Calculated properties

| formula | system | functional | remark | impurity segregation energy at the most favourable site with respect to a substitutional lattice site in bulk RuAl (negative = exothermic) [eV] |
|---|---|---|---|---|
| Ta substituting for Ru at the Σ5 (310)[001] symmetric tilt grain boundary in CsCl-type RuAl | one solute atom per 0.84 nm² | RPBE | not checked against measurements | -1.31 |